Calculated properties

crystal	symmetry	case	method	remark	²⁷Al Fermi contact coupling A_iso [MHz]	²⁷Al dipolar hyperfine coupling b (A∥ = a_iso + 2b) [MHz]
alpha-alumina	R-3c, rhombohedral	Cd_Al, charge 0, spin 1/2, about C1 symmetry, nucleus: Al with 6 O at 1.84 to 1.97 Å, 1.89 Å from the atom with the most spin	DD-PBE0 on HSE06 geometries	the isotropic part lacks core polarization	-10.0	0.37
aluminum nitride (AlN)	-	nearest-neighbor Ti_Al–C_N pair, charge +1, spin 1/2, about C3v symmetry, nucleus: Al with 3 N at 1.87 to 1.89 Å and 1 C at 1.98 Å, 1.98 Å from the atom with the most spin, mean of 3 alike	PBEsol on HSE06 geometries	the isotropic part lacks core polarization	-16.1	1.77